Simulation summary

PdCl$_3$ (#71) was studied in HSE06 hybrid DFT, where its calculated direct band gap equals 0.31 eV.
Hf(TeO$_3$)$_2$ (#14) was studied in GGA-PBE, where its calculated direct band gap equals 4.07 eV.
Within HSE06 hybrid DFT, K$_2$NiP$_2$ (#63) is found to have a calculated direct band gap of 1.84 eV.
Cs$_2$HgMnCl$_6$ (#225) was studied in r²SCAN+rVV10, where its calculated direct band gap equals 0.61 eV.
K3Sn5Cl3F10 (Cmcm) was studied in HSE06 hybrid DFT, where its calculated direct band gap equals 4.01 eV.
Y(OH)2F (P-1) was studied in HSE06 hybrid DFT, where its calculated direct band gap equals 7.06 eV.
HgSb$_2$O$_6$ (#162) was studied in HSE06 hybrid DFT, where its calculated direct band gap equals 2.99 eV, its crystallographic density D$_x$ equals 7.50 g/cm³ and its energy relative to competing phases equals -34 meV atom⁻¹.
Within r²SCAN+U, LiMnVCl$_6$ (#34) is found to have a calculated direct band gap of 1.44 eV.
Ra$_2$CePaO$_6$ (#12) was studied in HSE06 hybrid DFT, where its calculated direct band gap equals 2.99 eV.
Within HSE06 hybrid DFT, Mn$_2$Zn$_4$As$_2$Te$_3$ (#119) is found to have a calculated direct band gap of 1.35 eV.
FeTaO$_4$ (#109) was studied in r²SCAN+rVV10, where its calculated direct band gap equals 1.79 eV.
CuI (#129) was studied in HSE06 hybrid DFT, where its calculated direct band gap equals 2.91 eV. Measurements on CuI (F-43m) find a band gap of 3.0 eV (approximate).